First-principles data

When ZrNbN₂ in P4/mmm, No. 123 (+1.12% shear strain between [110] and [001]) is calculated with DFT (r2SCAN), the lowest Γ-point phonon frequency excluding acoustic modes (imaginary reported as negative) is 131.9 1/cm. We ran DFT (PBEsol) on Pd₈Te in I4/mmm, No. 139 (+2% uniaxial strain along [001]) and found that its lowest Γ-point phonon frequency excluding acoustic modes (imaginary reported as negative) is 72.48 1/cm. We ran AM05 on CsCl₂ in I4/mmm, No. 139 (-1.5% uniaxial strain along [100]) and found that its lowest Γ-point phonon frequency excluding acoustic modes (imaginary reported as negative) is 18.91 1/cm, its average high-frequency dielectric constant is 2.905 and its isotropically averaged refractive index n(λ → ∞) is 1.704. When Be4SeTe3 in P-4m2 (at 2 GPa) is calculated with DFT-LDA, the lowest Γ-point phonon frequency excluding acoustic modes (imaginary reported as negative) is 77.87 1/cm. We ran DFT (r2SCAN) on ordered Mg₀.₂Hg₀.₄Zn₀.₄Te in R3m, No. 160 and found that its lowest Γ-point phonon frequency excluding acoustic modes (imaginary reported as negative) is 17.93 1/cm. We ran SevenNet-l3i5 (machine-learned potential) on Gd2In in P63/mmc and found that its lowest Γ-point phonon frequency excluding acoustic modes (imaginary reported as negative) is 33.96 1/cm. We ran DFT (PBEsol) on ordered Mg₀.₆Zn₀.₄S₀.₆Se₀.₄ in R3m, No. 160 (-0.75% uniaxial strain along [1-100]) and found that its lowest Γ-point phonon frequency excluding acoustic modes (imaginary reported as negative) is 31.59 1/cm, its average high-frequency dielectric constant is 5.269 and its isotropically averaged refractive index n(λ → ∞) is 2.296. When TeS in P1, No. 1 (-1% biaxial strain in the (001) plane) is calculated with DFT (PBEsol), the lowest Γ-point phonon frequency excluding acoustic modes (imaginary reported as negative) is 42.48 1/cm. We ran DFT (r2SCAN) on TaS in R3̄m, No. 166 and found that its lowest Γ-point phonon frequency excluding acoustic modes (imaginary reported as negative) is 89.65 1/cm. We ran PET-MAD-S 1.6 (machine-learned potential) on Cd4ZnS4Te in Imm2 and found that its lowest Γ-point phonon frequency excluding acoustic modes (imaginary reported as negative) is 32.71 1/cm. When CaNi4O8 in R-3m (+1% biaxial strain in the (0001) plane) is calculated with SevenNet-l3i5 (machine-learned potential), the lowest Γ-point phonon frequency excluding acoustic modes (imaginary reported as negative) is 118.5 1/cm. When ordered Sn₀.₅Ge₀.₂Si₀.₃ in R3m, No. 160 is calculated with PET-MAD-S 1.6 (machine-learned potential), the lowest Γ-point phonon frequency excluding acoustic modes (imaginary reported as negative) is 29.16 1/cm.